Calculated properties

Q: What does DFT (r2SCAN) give for AlCa (space group Cmcm)?
A: The ΔHf is -0.26 eV per atom.

Task: estimate the DFT (r2SCAN) result for Ir2KAs2 (space group I4/mmm).
Answer: ΔHf -0.55 eV per atom

Q: What does r2SCAN+rVV10 give for MgBa2Li2Cs2F10 (space group I4/mmm)?
A: The ΔHf is -3.62 eV per atom.

Q: What does DFT (r2SCAN) give for BiSc3N (space group Cmcm)?
A: The ΔHf is -1.23 eV per atom.

Q: What does r2SCAN+rVV10 give for Al2Tb2CaGeTe8 (space group P21/m)?
A: The ΔHf is -1.04 eV per atom.

Task: estimate the DFT (r2SCAN) result for Ir2Co8Mn5Si5 (space group I4/m).
Answer: ΔHf -0.52 eV per atom

Task: estimate the DFT (r2SCAN) result for Hf5C4S2 (space group P-3m1).
Answer: ΔHf -1.23 eV per atom

Q: What does DFT (r2SCAN) give for GaCa4 (space group Pbcm)?
A: The ΔHf is -0.21 eV per atom.